HgMnO₃ [R3̄], neutral H interstitial, 30-atom cell by DFT (r2SCAN) -> max. displacement of host atoms 0.635 Å
Sc4O [C2/c] by hybrid DFT (HSE06) -> DOS near E_F (about ±0.4 eV) 1.063 states/eV per atom
Mo₄CoGaSe₅S₃ [Cm] by PET-OMat-S (machine-learned potential) -> Voigt–Reuss–Hill shear modulus 36.69 GPa, E_VRH 98.55 GPa, highest phonon frequency at q = 0 for the cell used in the calculation 514.6 cm⁻¹, Mo₄CoGaS₈–Mo₄CoGaSe₈ mixing energy (F4̄3m endmembers as reference) 39.98 meV atom⁻¹, Poisson's ratio (Voigt–Reuss–Hill average) 0.343, isotropic aggregate V_P 4.990 km/s
HfTi₂PtAu₂Al₃ [Amm2] by PET-OMAD-S (machine-learned potential) -> Voigt–Reuss–Hill shear modulus 59.99 GPa, E_VRH 157.8 GPa, highest phonon frequency at q = 0 for the cell used in the calculation 363.1 cm⁻¹, Poisson's ratio (Voigt–Reuss–Hill average) 0.315, isotropic aggregate V_P 4.625 km/s, polycrystalline shear wave velocity 2.403 km/s
CsK₂ScP₂O₈ [P3̄m1], Na substitutional on K, 1 in 4 by r2SCAN+D3(BJ)-ATM -> computed widest DOS gap near the Fermi level E_F 4.816 eV, computed energy separation between the highest filled and lowest empty states 4.816 eV
Hf₂IrAl₃ [P6₃/mmc] by DFT (PBEsol) -> lowest zone-center optical phonon frequency (negative if imaginary) 47.95 cm⁻¹
La₂Pd₃AuSb₄ [P4̄m2], neutral Sb vacancy (site 1 of 3), 30-atom cell by DFT (PBEsol) -> DOS near E_F (about ±0.4 eV) 0.405 states/eV per atom
Mg3ZnSe4 [P-43m] by DFT (PBEsol) -> direction-averaged optical dielectric constant 5.324, static refractive index n(0) averaged over directions 2.308, n_e − n_o 0.000